Calculated properties

r2SCAN+rVV10 predicts that CeCuBr6 (C2/m) has a cell volume per atom of 31.5 A^3/atom.